H interstitial near the interface of fully strained Al$_{0.25}$Ga$_{0.75}$N on GaN(0001), 5.0 Å into the Al0.25Ga0.75N from interface 1, the Ga face, (0001), of GaN against Al0.25Ga0.75N, bonded to 1 N at charge +1, bonded to 1 Al + 2 Ga at charge -1 / HSE (remark: one site in one model; this method missed its lab check) / effective Hubbard correlation energy U of the defect at charge 0: -1.61 eV
the reaction SiF(CH3)3* → Si(CH3)3* + F* on W(110) / harmonic transition-state theory on RPBE//rev-vdW-DF2 / log10 k$_{b}$ (s⁻¹ per site, unit coverages) at 300 °C: 4.1 / log10 of the reactive sticking probability at 300 °C: -15.6
monoclinic hafnium(IV) oxide (P2$_{1}$/c), Li$_{Hf}$, charge -2, spin 1/2, about C1 symmetry, nucleus: Hf with 7 O at 2.03 to 2.22 Å, 2.14 Å from the atom with the most spin / HSE (remark: this charge is never the stable one) / spin density integrated over the atom's Voronoi cell: -0.012 electrons / s-projected spin magnetization within the atom's PAW sphere: -0.001 electrons / PAW-sphere p spin population of the atom: -0.001 electrons / d-orbital spin population in the atom's PAW sphere: -0.013 electrons
the reaction Ta(CH3O)N* → Ta(CH3O)* + N* on N-terminated ε-TaN(10-11) / harmonic transition-state theory on RPBE//rev-vdW-DF2 (remark: the saddle has no imaginary mode on a rigid slab) / log10 k$_{f}$(200 °C) in s⁻¹: -0.7 / log10 k$_{f}$(300 °C) in s⁻¹: 1.6 / log10 k$_{f}$(400 °C) in s⁻¹: 3.3 / log10 k$_{b}$ (s⁻¹ per site, unit coverages) at 300 °C: 8.6
bare Ru(0001), tetrakis(dimethylamido)hafnium adsorbed on a full inhibitor layer of ethanethiol (bound by EtSH → C2H5S* + ½ H2; 6.3 per nm²), less one molecule per cell,, 1.57 nm² cell, gas at 10 Pa / transition-state theory on optB88-vdW//r2SCAN+rVV10 (remark: not checked against measurements; with estimated vibrations) / log10 of the equilibrium fractional coverage of the molecular (non-dissociated) precursor state at 250 °C, ignoring its reactions: -8.2
anatase titanium(IV) oxide (I4$_{1}$/amd), Mn$_{i}$ / DD-RSH-CAM (remark: a lower state may be missing; the carriers may be the host's own; a charge may not be stable; a further charge may be stable; this method missed its lab check) / max. stable charge state q: 7 e
amorphous InGaZnO$_{4}$ quenched at 3 K/ps, O atom (bonded to 1 In, 1 Ga and 1 Zn; 3.48 Å from the defect) at an O vacancy holding one H (charge -1; as H on metal; the missing O was bonded to 2 In and 1 Zn; nearest metals Zn at 1.4 Å, Ga at 1.5 Å, In at 2.4 Å, Zn at 2.9 Å and Zn at 3.5 Å) / HSE06 on r2SCAN geometries (remark: such values missed their lab check; a learned potential made the glass; metals trap two of the electrons, and in HSE06 such forms are almost never as stable as charge +1) / NQCC C_Q for ¹⁷O: 5.47 MHz
InCl3 adsorbed on amorphous Al2O3 with 7.2 OH per nm², coverage 0.90 per nm², intact / r2SCAN+rVV10 (remark: not checked against measurements; one small patch, and a learned potential made the glass; counts from the monomer, though the vapour can be largely dimers; the surface is metastable, as it has a lower form; a bond of the surface opens) / binding energy to the surface (negative if bound): -2.46 eV
reaction Ti(CH3)Cl3* + SiH3* → Ti(CH3)Cl2* + SiH3Cl* on Si-terminated C49-TiSi2(021) (axes a < c < b) / rev-vdW-DF2 (remark: this method missed its lab check; the barrier may be too low, as DFT didn't follow the whole path; DFT didn't follow the whole path) / activation barrier with respect to the separately adsorbed reactants: 1.06 eV
wurtzite BeO (P63mc), P on Be's site, charge +3, no free-carrier scattering, 1e20 defects/cm³, 300 K, relaxation-time approximation / HSE06 (partly with r2SCAN force constants) + T-matrix and Boltzmann transport (remark: the same calculation in r2SCAN missed its lab check on dopants that give free carriers; the defect's scattering is probably a little low; from a small supercell, whose images affect the defect strongly; the force constants are rough) / 50% accumulation frequency of the lattice thermal conductivity: 5.6 THz / phonon MFP at 50% thermal conductivity accumulation: 110 nm
HCO adsorbed on CoSi(100) exposing both Co and Si atoms / rev-vdW-DF2 (remark: some starts fell apart, so it may be short-lived) / net charge of the adsorbed species by Bader analysis: -0.75 e / adsorbate-induced work function change, one adsorbate per 1.17 nm²: -0.04 eV / top harmonic vibrational frequency of the adsorbed species: 2896 cm⁻¹
zinc-blende GaAs (F-43m), interstitial Au / r²SCAN / nearest-neighbour Au–Ga distance, charge state +1: 2.51 Å / nearest-neighbour Au–As distance, charge state -1: 2.39 Å